First-principles data

formula & space group & system & theory & remark & strain energy [meV atom⁻¹] & σ (uniaxial, tension positive) [GPa] \\
\hline
tetragonal SnTiSr$_2$O$_6$ & #87 & +1% [001] uniaxial strain & rigid-ion Morse (force field) & doubtful & 0.759 & 1.851 \\